First-principles data

GeSi3C3Sn (space group No. 25) by PET-MAD-S 1.6 (machine-learned potential) → bulk modulus 151 GPa
SnAuYMg (space group No. 216) by PET-OMat-S (machine-learned potential) → bulk modulus 66 GPa